Compound & Space group & Functional & Remark & net magnetization [μB/atom] \\
\hline
Cs$_2$BiSb & P2$_1$/c & DFT (r2SCAN) & - & 0.00 \\
Be$_2$Al$_2$O$_5$ & P222$_1$ & DFT (r2SCAN) & - & 0.00 \\
cubic Ag$_2$MoO$_4$ & - & hybrid DFT (HSE06) & - & 0.00 \\
LaIrSe$_2$S & Pnma & HSE06+D3 & - & 0.00 \\
La$_3$Ni$_2$O$_7$ & P2$_1$/m & r²SCAN+U & - & 0.00 \\
BaPt$_5$Si & P4/mmm & DFT-PBEsol & - & 0.00 \\
ZnIn2Mo3N6 & R3m & r²SCAN+rVV10 & - & 0.00 \\
La$_2$NdGa$_3$Al$_2$O$_{12}$ & I4$_1$/acd & DFT (r2SCAN) & 4f moments left out & 0.00 \\
Al2TiO5 & Pnnm & hybrid DFT (HSE06) & - & 0.00 \\
Ga$_4$SbAs$_3$ & P$\bar{4}$3m & r²SCAN+rVV10 & - & 0.00 \\
Mg5GeS6 & P-3m1 & HSE06+D3 & - & 0.00 \\
RuIr$_3$GaGe$_3$ & R3 & r²SCAN+rVV10 & - & 0.00 \\